First-principles data

formula & case & method & ground-state Bader charge of Rh [e] & final-state Bader charge of Rh, including the core-hole charge [e] \\
\hline
bare Rh(111) surface & surface Rh atom (bonded to 9 Rh, and to F of the adsorbate; level with the adsorbate-free surface's top heavy atom; one of 2 alike) beside intact adsorbed TaF5, surface coverage 1.01 nm⁻² & r2SCAN on r2SCAN+rVV10 geometries & 0.13 & 0.00 \\